Mo5CrGa2 (P-4m2) by r2SCAN meta-GGA -> total magnetic moment per atom 0.10 Bohr magnetons per atom